Calculated properties

According to HSE06, yttrium zirconate in No. 12 has an average volume per atom of 16.3 Å3/atom.

At the r2SCAN level, a neutral oxygen vacancy in NbPbO₃ in No. 221 (cell size N_atoms = 40) shows an average outward relaxation of the first-neighbor shell around the defect of -0.070 angstrom and a maximum displacement of a host atom from its unrelaxed position of 0.331 angstrom.

According to PBEsol, Hg substituting for In (site 6 of 7) in In7GaAs6Sb2 in Pm (1 in 14) has a substitution energy E_sub of 0.91 eV.

According to r2SCAN, a neutral H interstitial in Li2MnTeO6 in C2 (30-atom cell) has a calculated widest band gap in the vicinity of the Fermi level of 1.034 eV and a calculated HOMO-LUMO gap of 1.034 eV.

At the r2SCAN level, the (001) facet of In₂Mg in No. 15 (slab thickness = 13.7 Å) shows a D(E) averaged from about 0.2 eV below to about 0.2 eV above E_F of 0.407 states/eV per atom.

At the DD-RSH-CAM level, a lead substitutional on hafnium in hafnium germanate in No. 15 (1/4 substitution) shows a calculated widest band gap in the vicinity of the Fermi level of 4.439 eV and a calculated HOMO-LUMO gap of 4.439 eV.

At the optPBE-vdW level, an arsenic substitutional on copper (site 2 of 2) in Cu₃BaO₄ in No. 65 (1/12 substitution) (remark: doubtful: the moment doesn't fit the electron count, so bands are partly filled on this k-mesh) shows a M_tot per cell of 2.304 Bohr magnetons and a largest atomic spin magnetic moment of 0.423 Bohr magnetons.

According to r2SCAN, a platinum substitutional on silver in AlBiAg₂S₄ in No. 31 (1/8 substitution) (remark: doubtful: the cells may differ in a second way, such as a distortion that only some of them made, so their differences needn't come from the stated change) has a mean dopant–neighbour distance over the 4 closest atoms of 2.491 angstrom.

At the PBEsol level, the (010) facet of double perovskite WNiCa₂O₆ (slab thickness = 8.3 Å) shows a magnetization M of 0.20 μ_B/atom.

According to GAM, neutral nitrogen at an interstitial site in VTi₃Te₈ in No. 166 (cell size N_atoms = 24) has a D(E) averaged from about 0.4 eV below to about 0.4 eV above E_F of 0.567 states/eV per atom, an electron spin polarization in an energy window around E_F of 24.93 %, a M_tot per cell of 2.514 Bohr magnetons and a largest atomic spin magnetic moment of 1.743 Bohr magnetons.

At the r2SCAN level, the (100) surface of Mg2LaPd2 in I4/mmm (4.1 Å film) shows a specific surface energy of 1.02 J/m2.

According to LDA, Si substituting for As in LiSeAsS in Cm (1 in 8) (remark: doubtful: it includes the strain energy of another functional's geometry) has a substitution energy E_sub of -0.36 eV.

According to HSEsol, the (112̄0) facet of Mo₄W₃Nb₂ in No. 164 (slab thickness = 6.7 Å) has a calculated E_g of 0.00 eV.

At the r2SCAN level, a neutral native hafnium interstitial in Hf₂Se₃ in No. 163 (cell size N_atoms = 40) shows a D(E) averaged from about 0.4 eV below to about 0.4 eV above E_F of 0.483 states/eV per atom.

According to r²SCAN+D3(BJ), a sheet of InGa3Se4 in P2/m (1 layer) has a cleaving energy of 0.26 J/m2.

At the SevenNet-0 (machine-learned potential) level, a neutral lanthanum antisite on the copper site (site 1 of 2) in GaCu₃La₂ in No. 69 (36-site supercell, all Δμ = 0 relative to the elemental phases) shows a defect formation energy of 0.69 eV.

At the r2SCAN level, a neutral arsenic antisite on the gold site in AuLaAs in No. 156 (cell size N_atoms = 27) (remark: doubtful: a reported test of magnetic order or of stability may not show what is said of it) shows a D(E) averaged from about 0.4 eV below to about 0.4 eV above E_F of 0.375 states/eV per atom.

According to HSE06, the (110) facet of Sn₂Pd₂La in No. 12 (slab thickness = 13.0 Å) has a D(E) averaged from about 0.2 eV below to about 0.2 eV above E_F of 0.395 states/eV per atom.

According to HISS, the (100) surface of RaBe2P2 in I4/mmm (9.4 Å film) has an electron affinity of 3.46 eV.

According to PBEsol, Ti₃HfC₂As₂ in No. 156 (remark: without LO-TO splitting) has a top zone-centre optical mode of 594 cm⁻¹.

According to r2SCAN, a phosphorus substitutional on germanium in double perovskite La₂MgGeO₆ (1/4 substitution) has a cell parameter a of 5.473 angstrom, a c-axis length of 13.32 angstrom, a mean dopant–neighbour distance over the 6 closest atoms of 1.733 angstrom and a ΔV/V (per-atom volumes) of -1.812 %.

At the HISS level, the (010) surface of BaPtZn3 in Cmc21 (18.0 Å film) shows a calculated E_g of 0.00 eV.

At the HSE06 level, a lead substitutional on aluminum (site 2 of 3) in Al₃B₂P₅ in No. 160 (1/9 substitution) shows a calculated widest band gap in the vicinity of the Fermi level of 1.239 eV and a calculated HOMO-LUMO gap of 0.000 eV.

According to r2SCAN, SrB₂C₂ in No. 140 has a formation energy from the elements of -0.42 eV per atom.

According to r²SCAN+rVV10, a neutral titanium vacancy (next to 2 C and 4 N) in CrTi₄CN₄ in No. 12 (cell size N_atoms = 30) (remark: not the ground state) has an electron spin polarization in an energy window around E_F of -3.20 %, a M_tot per cell of 6.575 Bohr magnetons and a largest atomic spin magnetic moment of 2.362 Bohr magnetons.

According to LDA, Fe substituting for Ni in La5Ni2Al in Fmmm (1 in 8) (remark: doubtful: it includes the strain energy of another functional's geometry) has a substitution energy E_sub of 0.92 eV.

At the rev-vdW-DF2 level, PdSr₃Ba₂ in No. 71 (remark: doubtful: it includes the strain energy of another functional's geometry) shows a formation energy from the elements of -0.21 eV per atom.

According to rev-vdW-DF2, InPdF₆ in No. 12 has an average volume per atom of 14.2 Å3/atom.

According to r2SCAN, the (100) surface of Cd2SnSiP4 in I-4 (11.5 Å film) has an ionization potential of 5.18 eV.

According to r2SCAN, a zirconium substitutional on hafnium in Rh₃HfB in No. 221 (1/7 substitution) has a cell parameter a of 4.098 angstrom, a mean dopant–neighbour distance over the 12 closest atoms of 2.906 angstrom and a ΔV/V (per-atom volumes) of 0.144 %.

According to r2SCAN, F substituting for O (5-fold site) in Sr2ZnTeO6 in C2/m (1 in 24) has a cell parameter a of 9.805 angstrom, a b-axis length of 5.627 angstrom, a c-axis length of 5.682 angstrom, a mean dopant–neighbour distance over the 2 closest atoms of 2.187 angstrom and a ΔV/V (per-atom volumes) of 1.960 %.

According to r²SCAN+D3(BJ), a neutral tungsten vacancy (site 3 of 4) in W₂SSe₃ in No. 25 (cell size N_atoms = 24) (remark: doubtful: the moment doesn't fit the electron count, so bands are partly filled on this k-mesh) has a M_tot per cell of 1.749 Bohr magnetons and a largest atomic spin magnetic moment of 0.233 Bohr magnetons.